Simulation summary

Compound & Space group & Case & Functional & Result \\
\hline
Eu$_{3}$Pd$_{2}$ & #148 & - & r2SCAN & d ln μ/d ln V of the magnetic moment μ 0.00; bulk modulus (K) 39.4 GPa \\
La$_{2}$Cu$_{3}$GaGe$_{4}$ & #115 & - & r2SCAN & number of electrons in occupied 4p states per Ge atom 3.0; occupied Ge 4p band centre relative to E$_{F}$ -3.39 eV \\
Rh4Pd5Ge4 & I4/m & - & r2SCAN & number of electrons in occupied 4d states per Rh atom 8.4; occupied Rh 4d band centre relative to E$_{F}$ -2.60 eV; number of electrons in occupied 4d states per Pd atom 9.3; occupied Pd 4d band centre relative to E$_{F}$ -3.22 eV; number of electrons in occupied 4s states per Ge atom 1.4; occupied Ge 4s band centre relative to E$_{F}$ -9.63 eV \\
MgNpO$_{4}$ & #65 & 237Np Mössbauer parameters & r2SCAN & δ(Np) relative to NpAl$_{2}$ -57 mm/s \\
HfTiAgAu & #99 & - & r2SCAN & density of states at the Fermi energy 0.55 per eV per atom \\
Y$_{2}$Pd$_{9}$Sb & #123 & - & r2SCAN & number of electrons in occupied 4d states per Y atom 2.0; occupied Y 4d band centre relative to E$_{F}$ -2.89 eV; number of electrons in occupied 4d states per Pd atom 9.3; occupied Pd 4d band centre relative to E$_{F}$ -2.81 eV; number of electrons in occupied 5s states per Sb atom 1.6; occupied Sb 5s band centre relative to E$_{F}$ -9.95 eV \\
Y$_{2}$Ir$_{3}$Cu & #166 & - & r2SCAN & unscreened plasma frequency 3.97 eV; RMS Fermi velocity 3.86 ×10⁵ m/s; interconnect figure of merit ρλ 12.6 ×10⁻¹⁶ Ω m²; minimum plasma frequency 3.96 eV; maximum Drude plasma frequency 4.00 eV; electrical resistivity times electron mean free path (ρ·λ) for transport along the best axis 12.5 ×10⁻¹⁶ Ω m² \\
Sr2RuAuN & P4/mmm & - & r2SCAN & worst-axis resistivity scaling figure of merit ρ$_{0}$ × λ 56.0 ×10⁻¹⁶ Ω m² \\
Fe$_{2}$Co$_{3}$ & #12 & - & r2SCAN & L* value 79; a* value 1; yellowness (b*) 3; C*$_{ab}$ 3 \\
AgSnF$_{5}$ & #15 & - & r2SCAN & effective mass of electrons 0.53 m_e \\
SrMo$_{2}$Si$_{2}$C & #123 & - & r2SCAN & intensity reflection coefficient at 450 nm 46 %; intensity reflection coefficient at 550 nm 55 %; intensity reflection coefficient at 633 nm 55 %; intensity reflection coefficient at 650 nm 54 % \\
PuTcB$_{2}$ & #62 & - & r2SCAN & mean atomic volume 12.7 Å³/atom \\